Simulation summary

an unsaturated bond on a Si atom bonded to three C atoms, close to the interface of SiO2 on the polar faces of 4H-SiC, model 3 (0.6 Å into the 4H-SiC from interface 1, the Si face, (0001), of 4H-SiC against SiO2, total charge +1, reaction: Si-H → bare Si + H in a nearby bond) was studied in HISS (remark: one path at one site in one model; the bonds that change differ from those named; the same calculation in HSE06 missed its lab check), where its energy of the transition state relative to the neutral passivated site alone and a hole at the valence edge of 4H-SiC equals 1.81 eV and its energy of the final state relative to the neutral passivated site alone and a hole at the valence edge of 4H-SiC equals 0.80 eV.